DFT results

Task: estimate the MACE-MPA-0 (machine-learned potential) result for Al2CaP2 (P63/mmc).
Answer: Hill-averaged shear modulus GH 44.62 GPa, E_VRH 110.4 GPa, elastic tensor component C11 144.0 GPa, elastic tensor component C12 49.09 GPa, elastic tensor component C13 37.14 GPa and elastic tensor component C33 106.1 GPa

Q: What does PET-OMat-S (machine-learned potential) give for Pt5Yb (P6/mmm)?
A: The Hill-averaged shear modulus GH is 75.46 GPa, the E_VRH is 199.7 GPa, the elastic tensor component C11 is 278.1 GPa, the elastic tensor component C12 is 144.8 GPa, the elastic tensor component C13 is 124.3 GPa and the elastic tensor component C33 is 353.1 GPa.

Task: estimate the SevenNet-0 (machine-learned potential) result for Ta4BaO6 (P4/mmm).
Answer: Hill-averaged shear modulus GH 70.25 GPa, E_VRH 181.8 GPa, elastic tensor component C11 289.9 GPa, elastic tensor component C12 106.4 GPa, elastic tensor component C13 87.72 GPa and elastic tensor component C33 203.7 GPa

Task: estimate the GGA-PBEsol result for AuCrS2 (P2/c) (remark: not the ground state).
Answer: Hill-averaged shear modulus GH 33.67 GPa, E_VRH 89.94 GPa, maximum site-projected spin moment 2.708 μ_B, ν (Hill average) 0.336, longitudinal acoustic velocity (polycrystalline average) 4.333 km s⁻¹ and transverse sound velocity vt of the polycrystalline aggregate 2.154 km s⁻¹

Task: estimate the MACE-MPA-0 (machine-learned potential) result for Sn3Sc4Ge (Pmm2).
Answer: Hill-averaged shear modulus GH 39.59 GPa, E_VRH 100.6 GPa, ν (Hill average) 0.271, longitudinal acoustic velocity (polycrystalline average) 4.759 km s⁻¹, transverse sound velocity vt of the polycrystalline aggregate 2.668 km s⁻¹ and Debye temperature from elastic constants 312.2 K

Q: What does PET-OMAD-S (machine-learned potential) give for Y4Sb3S (Pmm2)?
A: The Hill-averaged shear modulus GH is 35.84 GPa, the E_VRH is 90.82 GPa, the ν (Hill average) is 0.267, the longitudinal acoustic velocity (polycrystalline average) is 4.452 km s⁻¹, the transverse sound velocity vt of the polycrystalline aggregate is 2.510 km s⁻¹ and the Debye temperature from elastic constants is 275.5 K.

Task: estimate the GGA-PBEsol result for GaCuSi2O6 (R3).
Answer: Hill-averaged shear modulus GH 54.17 GPa, E_VRH 149.5 GPa, elastic tensor component C11 429.5 GPa, elastic tensor component C12 160.1 GPa and elastic tensor component C13 108.9 GPa

Q: What does GGA-PBEsol give for Cd2GaFe3 (P4/mmm)?
A: The Hill-averaged shear modulus GH is 42.42 GPa, the E_VRH is 114.6 GPa, the elastic tensor component C11 is 226.8 GPa, the elastic tensor component C12 is 50.10 GPa, the elastic tensor component C13 is 115.2 GPa and the elastic tensor component C33 is 141.9 GPa.

Task: estimate the rVV10 result for HfZrPtS6 (Cm).
Answer: Hill-averaged shear modulus GH 21.81 GPa, E_VRH 55.07 GPa and ν (Hill average) 0.262

Task: estimate the SevenNet-0 (machine-learned potential) result for Ag5Mg (C2/m).
Answer: Hill-averaged shear modulus GH 17.83 GPa, E_VRH 49.85 GPa, ν (Hill average) 0.398, longitudinal acoustic velocity (polycrystalline average) 3.498 km s⁻¹, transverse sound velocity vt of the polycrystalline aggregate 1.438 km s⁻¹ and Debye temperature from elastic constants 184.6 K

Task: estimate the PET-OMat-S (machine-learned potential) result for Mo2Co4AlTa (P-4m2).
Answer: Hill-averaged shear modulus GH 51.38 GPa, E_VRH 141.1 GPa, elastic tensor component C11 294.6 GPa, elastic tensor component C12 89.50 GPa, elastic tensor component C13 173.5 GPa and elastic tensor component C33 206.8 GPa

Task: estimate the SevenNet-l3i5 (machine-learned potential) result for Al2Ir2Fe2CrTi (P-4m2) (remark: not the ground state).
Answer: Hill-averaged shear modulus GH 69.78 GPa, E_VRH 189.2 GPa, elastic tensor component C11 327.9 GPa, elastic tensor component C12 158.5 GPa, elastic tensor component C13 192.8 GPa and elastic tensor component C33 237.9 GPa

Task: estimate the MACE-MPA-0 (machine-learned potential) result for Cu2Ta (I4/mmm).
Answer: Hill-averaged shear modulus GH 56.55 GPa, E_VRH 150.9 GPa, elastic tensor component C11 200.0 GPa, elastic tensor component C12 120.5 GPa, elastic tensor component C13 129.7 GPa and elastic tensor component C33 204.5 GPa

Q: What does PET-MAD-S 1.6 (machine-learned potential) give for AgSrSb (P-6m2)?
A: The Hill-averaged shear modulus GH is 27.91 GPa, the E_VRH is 68.80 GPa, the elastic tensor component C11 is 106.5 GPa, the elastic tensor component C12 is 37.56 GPa, the elastic tensor component C13 is 16.99 GPa and the elastic tensor component C33 is 56.28 GPa.

Q: What does MACE-MPA-0 (machine-learned potential) give for Pd2Ni3Co (P3m1)?
A: The Hill-averaged shear modulus GH is 72.71 GPa, the E_VRH is 192.8 GPa, the elastic tensor component C11 is 311.8 GPa, the elastic tensor component C12 is 142.6 GPa, the elastic tensor component C13 is 112.6 GPa and the elastic tensor component C33 is 304.7 GPa.

Q: What does PET-OMat-S (machine-learned potential) give for AlCuRu2 (P4/mmm)?
A: The Hill-averaged shear modulus GH is 83.66 GPa, the E_VRH is 220.5 GPa, the elastic tensor component C11 is 361.1 GPa, the elastic tensor component C12 is 69.00 GPa, the elastic tensor component C13 is 176.1 GPa and the elastic tensor component C33 is 250.1 GPa.

Q: What does MACE-MPA-0 (machine-learned potential) give for V2ZrTe4 (Cm)?
A: The Hill-averaged shear modulus GH is 28.70 GPa, the E_VRH is 70.80 GPa, the ν (Hill average) is 0.234, the longitudinal acoustic velocity (polycrystalline average) is 3.541 km s⁻¹, the transverse sound velocity vt of the polycrystalline aggregate is 2.088 km s⁻¹ and the Debye temperature from elastic constants is 234.5 K.

Q: What does PET-OMat-S (machine-learned potential) give for Bi3Al2Ga (P3m1) (in the unit cell of GaAl2Sb3)?
A: The Hill-averaged shear modulus GH is 20.66 GPa, the E_VRH is 55.63 GPa, the elastic tensor component C11 is 89.01 GPa, the elastic tensor component C12 is 50.40 GPa, the elastic tensor component C13 is 39.21 GPa and the elastic tensor component C33 is 106.6 GPa.

Q: What does SevenNet-0 (machine-learned potential) give for Ni2ZrMgSb2 (R3m)?
A: The Hill-averaged shear modulus GH is 31.77 GPa, the E_VRH is 86.38 GPa, the elastic tensor component C11 is 145.7 GPa, the elastic tensor component C12 is 81.80 GPa, the elastic tensor component C13 is 82.62 GPa and the elastic tensor component C33 is 135.6 GPa.

Task: estimate the PET-OMat-S+D3(BJ) (machine-learned potential) result for Sb2Ga2S5Se (C2).
Answer: Hill-averaged shear modulus GH 15.87 GPa, E_VRH 41.38 GPa, ν (Hill average) 0.304, longitudinal acoustic velocity (polycrystalline average) 3.653 km s⁻¹, transverse sound velocity vt of the polycrystalline aggregate 1.938 km s⁻¹ and Debye temperature from elastic constants 222.1 K

Task: estimate the PET-MAD-S 1.6 (machine-learned potential) result for MoSr3Se6 (C2/m).
Answer: Hill-averaged shear modulus GH 20.85 GPa, E_VRH 51.98 GPa, ν (Hill average) 0.247, longitudinal acoustic velocity (polycrystalline average) 3.658 km s⁻¹, transverse sound velocity vt of the polycrystalline aggregate 2.121 km s⁻¹ and Debye temperature from elastic constants 225.9 K

Q: What does MACE-MPA-0 (machine-learned potential) give for TaCoPt2Al4 (P4/mmm)?
A: The Hill-averaged shear modulus GH is 59.38 GPa, the E_VRH is 160.9 GPa, the elastic tensor component C11 is 248.0 GPa, the elastic tensor component C12 is 157.6 GPa, the elastic tensor component C13 is 162.2 GPa and the elastic tensor component C33 is 208.8 GPa.

Task: estimate the GGA-PBEsol result for Sr4Bi2Se (I4/mmm).
Answer: Hill-averaged shear modulus GH 10.93 GPa, E_VRH 29.40 GPa and ν (Hill average) 0.345

Task: estimate the SevenNet-0 (machine-learned potential) result for BaHOI (P63mc).
Answer: Hill-averaged shear modulus GH 9.26 GPa, E_VRH 24.55 GPa, elastic tensor component C11 40.57 GPa, elastic tensor component C12 19.63 GPa, elastic tensor component C13 11.17 GPa and elastic tensor component C33 46.12 GPa

Q: What does PET-OMAD-S (machine-learned potential) give for Al4BAs5 (I-4m2)?
A: The Hill-averaged shear modulus GH is 42.32 GPa, the E_VRH is 107.0 GPa, the elastic tensor component C11 is 137.6 GPa, the elastic tensor component C12 is 30.36 GPa, the elastic tensor component C13 is 54.91 GPa and the elastic tensor component C33 is 127.1 GPa.

Q: What does MACE-MPA-0 (machine-learned potential) give for scandium aluminate (P21/m)?
A: The Hill-averaged shear modulus GH is 72.16 GPa, the E_VRH is 184.9 GPa, the ν (Hill average) is 0.281, the longitudinal acoustic velocity (polycrystalline average) is 8.519 km s⁻¹, the transverse sound velocity vt of the polycrystalline aggregate is 4.699 km s⁻¹ and the Debye temperature from elastic constants is 677.4 K.
Experimentally, ScAlO3 (perovskite, Pnma) has a shear modulus of 140 GPa (isotropic aggregate), a longitudinal speed of sound of 10.08 km/s (isotropic aggregate) and a transverse speed of sound of 5.72 km/s (isotropic aggregate value).

Task: estimate the PET-OMAD-S (machine-learned potential) result for AlInTe2 (R-3m).
Answer: Hill-averaged shear modulus GH 21.82 GPa, E_VRH 55.96 GPa, total-energy difference E − E_I4/mcm 39.65 meV atom⁻¹, ν (Hill average) 0.282, longitudinal acoustic velocity (polycrystalline average) 3.424 km s⁻¹ and transverse sound velocity vt of the polycrystalline aggregate 1.886 km s⁻¹

Q: What does PET-OMAD-S (machine-learned potential) give for NiHf3C (Cmcm)?
A: The Hill-averaged shear modulus GH is 77.20 GPa, the E_VRH is 198.3 GPa, the ν (Hill average) is 0.285, the longitudinal acoustic velocity (polycrystalline average) is 4.478 km s⁻¹, the transverse sound velocity vt of the polycrystalline aggregate is 2.456 km s⁻¹ and the Debye temperature from elastic constants is 325.4 K.

Task: estimate the SevenNet-0 (machine-learned potential) result for AlCu2BS4 (P1).
Answer: Hill-averaged shear modulus GH 32.28 GPa, E_VRH 86.66 GPa, maximum zone-centre vibrational frequency of the computational cell 677.7 1/cm, total-energy difference E − E(ordered I-4) 41.56 meV atom⁻¹, ν (Hill average) 0.342 and longitudinal acoustic velocity (polycrystalline average) 6.027 km s⁻¹

Task: estimate the PET-MAD-S 1.6 (machine-learned potential) result for PdSr2H4 (I4/mmm).
Answer: Hill-averaged shear modulus GH 21.34 GPa, E_VRH 53.89 GPa, elastic tensor component C11 84.87 GPa, elastic tensor component C12 10.80 GPa, elastic tensor component C13 18.99 GPa and elastic tensor component C33 73.32 GPa

Task: estimate the GGA-PBEsol result for CsKGe2Bi2 (P3m1).
Answer: Hill-averaged shear modulus GH 14.12 GPa, E_VRH 35.61 GPa, elastic tensor component C11 47.38 GPa, elastic tensor component C12 19.42 GPa, elastic tensor component C13 13.35 GPa and elastic tensor component C33 38.80 GPa

Task: estimate the MACE-MPA-0 (machine-learned potential) result for ZnPbIn2Cl6 (R-3).
Answer: Hill-averaged shear modulus GH 6.66 GPa, E_VRH 18.27 GPa, elastic tensor component C11 35.27 GPa, elastic tensor component C12 24.02 GPa, elastic tensor component C13 17.36 GPa and elastic tensor component C33 29.79 GPa